DFT results

According to DFT (r2SCAN), GaAlSbAs in #24 (remark: doubtful: it includes the strain energy of another functional's geometry) has an energy of mixing from GaAlSb2 and GaAlAs2 in the P-4m2 structure of 18.22 meV/atom.